Within transition-state theory on rev-vdW-DF2//r2SCAN+rVV10, the reaction N-H* + HfCpCl3 → N-Hf(C5H5)Cl2* + HCl (HfCpCl3 = trichloro(cyclopentadienyl)hafnium) at a full inhibitor layer of acetic acid (bound by AcOH + NH2* → C2H3O2* + NH3; 4.3 per nm²) on amorphous Si3N4 with 4.3 NH2 and 4.3 NH per nm² (1.16 nm² cell, gas at 10 Pa) (remark: not checked against measurements; its edge-sharing tetrahedra may be unusually reactive; one patch of a glass that a learned potential made; the slab has a lower form; with estimated vibrations) is found to have a log10 of the net rate per site in s⁻¹ at 150 °C, for this reaction in the absence of competing ones of -15.5, a log10 of the net rate per site in s⁻¹ at 250 °C, for this reaction in the absence of competing ones of -13.3 and a log10 of the net rate per site in s⁻¹ at 350 °C, for this reaction in the absence of competing ones of -11.7.
Within transition-state theory on HSE06-D3(BJ)//r2SCAN+rVV10, the reaction O-[C4H12NSi]* + MoF6 → O-MoF5* + [C4H12NSi]F at a full inhibitor layer of bis(dimethylamino)dimethylsilane (bound by SiMe2(NMe2)2 + H* → SiC4H12N* + C2H7N; 2.1 per nm²) on amorphous SiO2 with 4.1 OH per nm² (1.45 nm² cell, gas at 10 Pa) (remark: not checked against measurements; its electronic state is in doubt; one patch of a glass that a learned potential made; the slab has a lower form; with estimated vibrations) is found to have a log10 of the net rate per site in s⁻¹ at 250 °C, for this reaction in the absence of competing ones of -18.5, a log10 of the net rate per site in s⁻¹ at 400 °C, for this reaction in the absence of competing ones of -14.5 and a log10 of the net rate per site in s⁻¹ at 550 °C, for this reaction in the absence of competing ones of -11.9.